Simulation summary

When ZrTiFe2H2 (C2/m) is calculated with r2SCAN+rVV10 (remark: doubtful: a missing or small moment may come from starting with too little spin, or none), the formation energy is -0.14 eV per atom.
When RbTe (Pbam, orthorhombic) is calculated with DFT-HSE06, the calculated widest gap near the Fermi level is 1.714 eV and the calculated gap between filled and empty levels is 1.714 eV.
We ran DFT-r2SCAN on the (10-10) face of Rh2Au3Zn4 (P-3m1, trigonal) (3.7 Å thick film) and found that its surface energy is 1.41 J/m².
When the (001) surface of gamma-MnO2 (C2/m) (10.5 Å film) is calculated with DFT (LDA) (remark: not the ground state), the largest spin moment on one atom is 2.961 μB.
We ran DFT-HSE06 on a manganese-on-rhodium substitution (Mn_{Rh}) in KRhTe2 (R3m, rhombohedral) (1 out of 7) and found that its calculated widest gap near the Fermi level is 0.777 eV, its calculated gap between filled and empty levels is 0.131 eV, its net spin moment of the cell is 4 μB and its largest spin moment on one atom is 4.272 μB.
When SrLa2AlO (P2/m, monoclinic) is calculated with r2SCAN+D4, the density of states within about 0.4 eV of the Fermi level is 0.482 states/eV per atom.
We ran DFT-r2SCAN on an iron-on-molybdenum substitution (Fe_{Mo}) in MoIr3 (P63/mmc, hexagonal) (1 out of 6) and found that its density of states within about 0.4 eV of the Fermi level is 0.535 states/eV per atom, its spin polarisation near the Fermi level is 0.07 %, its net spin moment of the cell is 4.525 μB and its largest spin moment on one atom is 3.435 μB.
We ran DFT (LDA) on Ga2BN2As (Imm2) and found that its electron effective mass is 0.18 electron masses.
When Ra2TlTaO6 (Fm-3m, cubic) is calculated with DFT-r2SCAN, the lattice constant a is 8.518 Å.
We ran DFT-r2SCAN on the (110) face of Ba5AuAg4 (P4/mmm, tetragonal) (5.6 Å thick film) (remark: doubtful) and found that its density of states within about 0.2 eV of the Fermi level is 0.843 states/eV per atom.
We ran LMBJ on ZnCdSi2As4 (I-4, tetragonal) and found that its electron effective mass is 0.13 electron masses.
When the (11-20) surface of BaLa2Pt (R-3m) (4.2 Å film) is calculated with DFT-PBEsol, the surface energy is 0.75 J/m².
We ran DFT-r2SCAN on the (11-20) face of KRhSe2 (P-3m1, trigonal) (9.6 Å thick film) and found that its ionization energy is 3.74 eV.
When Cs4NiAs2 (R-3m) is calculated with WC, the largest spin moment on one atom is 0.911 μB.
When the (110) face of MnAl4 (I4/m, tetragonal) (8.8 Å thick film) is calculated with DFT-PBEsol, the mean distance to the nearest neighbour is 2.629 Å, the distance between the film's outermost nuclei is 7.742 Å and the shortest distance between two atoms is 2.616 Å.
When the (010) surface of Pd3Au4Cu (C2/m) (8.0 Å film) is calculated with HISS, the calculated band gap is 0.00 eV.
We ran DFT-r2SCAN on TaNbW2Co6Ni6 (Imm2, orthorhombic) and found that its mean distance from Nb to its 12 nearest neighbours is 2.557 Å.
When a sheet of CaOCl (C2/m) (3 layers) is calculated with HISS, the electron affinity is 2.96 eV.
When a manganese-on-cobalt substitution (Mn_{Co}) in ZrCo2Zn (Fm-3m, cubic) (1 out of 16) is calculated with optPBE-vdW, the substitution energy is 0.96 eV.
When Hf substituting for La in La2Cu2O5 (Pbam) (1 in 8) is calculated with DFT-r2SCAN, the density of states within about 0.4 eV of the Fermi level is 0.260 states/eV per atom.
When a neutral Mo vacancy in TaNb6MoC4 (P3m1) (48-atom cell, from the pure elements) is calculated with DFT-PBEsol, the formation energy is 4.45 eV.
We ran DFT-r2SCAN on a platinum-on-cobalt substitution (Pt_{Co}) (site 2 of 2) in FeCo2NiSe6 (R3, rhombohedral) (1 out of 6) and found that its lattice constant a is 6.057 Å, its lattice constant c is 16.06 Å, its mean distance from the doped site to its 6 nearest neighbours is 2.515 Å and its change in volume per atom is 2.074 %.
When the (10-11) face of Co3Al4 (R-3m, rhombohedral) (6.8 Å thick film) is calculated with DFT-PBEsol, the surface energy is 2.33 J/m².
We ran HISS on MgHg3SeTe3 (R3m, rhombohedral) and found that its calculated band gap is 0.42 eV.